Computed values

Q: What does PBEsol+D3(BJ) give for delafossite LuAgO2?
A: The calculated bandgap energy is 2.05 eV.